With harmonic transition-state theory on r²SCAN+rVV10//rev-vdW-DF2, we obtain for cyclo[CH2CH2CH2CHCH]* + * → cyclo[CH2CH2CHCHCH]* + H* over Ru(10-15) (remark: the same calculation in rev-vdW-DF2 missed its lab check on barriers) a log10 k_f(200 °C) in s⁻¹ of 12.3, a log10 k_f(300 °C) in s⁻¹ of 12.5, a log10 k_f(400 °C) in s⁻¹ of 12.6, a log10 of the reverse rate constant in s⁻¹ at 300 °C, per site at unit coverages of 6.8 and a log10 of the fraction of gas-phase collisions with the surface that lead to reaction at 300 °C of 0.0. Calculations on the reaction Mo(EtCp)2* + H* → Mo(EtCp)* + EtCpH* on Mo(110) (EtCpH: 1-ethylcyclopentadiene) with harmonic transition-state theory on rev-vdW-DF2 (remark: this method missed its lab check on barriers; the saddle is only one stage's, and another may be higher; DFT didn't follow the whole path) yield a common logarithm of the rate constant of the forward reaction in s⁻¹ per site, at 200 °C and unit coverages of -7.3, a common logarithm of the rate constant of the forward reaction in s⁻¹ per site, at 300 °C and unit coverages of -3.7, a common logarithm of the rate constant of the forward reaction in s⁻¹ per site, at 400 °C and unit coverages of -1.2 and a log10 of the reverse rate constant in s⁻¹ at 300 °C, per site at unit coverages of 3.8. With harmonic transition-state theory on RPBE//rev-vdW-DF2, we obtain for the reaction Rh(acac)3* → Rh(acac)2* + acac* on Rh(111) precovered with 2.5 CH3 per nm² (1.57 nm² cell, acac: acetylacetonate) (remark: the layer rearranges into a higher form than its reference, and a lower one may exist; the search may have missed a lower arrangement of the layer; DFT didn't follow the whole path; the saddle is mainly another motion than the bond's breaking; may be too fast, as any rise to the separated fragments isn't counted; the reactant is unbound in this method, so this means little) a log10 k_f(200 °C) in s⁻¹ of 2.0, a log10 k_f(300 °C) in s⁻¹ of 4.1 and a log10 k_f(400 °C) in s⁻¹ of 5.6.